compound & system & theory & remark & ICOHP before modification, averaged over the intact back bonds to the Ge and Si neighbors of surface Si that goes on to bind 2 added O [eV] & mean back-bond ICOHP after the modification step for surface silicon bearing 2 added O (intact bonds to germanium and silicon only) [eV] \\
\hline
initially bare Si0.5Ge0.5(100), with buckled dimers (p(2×2)), after adsorbing 1.6 O per nm² & 1.23 nm² cell & r2SCAN+rVV10 & a rebuilt layer, which a real surface needn't reach; from a provisional projection; one random arrangement of the alloy & -5.23 & -5.39 \\